Calculated properties

We ran r2SCAN+rVV10 on SbMe3 adsorbed on α-cristobalite SiO2(101) with 4.9 single silanols per nm² (molecular adsorption, coverage 0.61 nm⁻²) (remark: this method missed its lab check) and found that its adsorption energy, defined as E(adsorbate/surface) − E(surface) − E(free adsorbate) is -0.49 eV.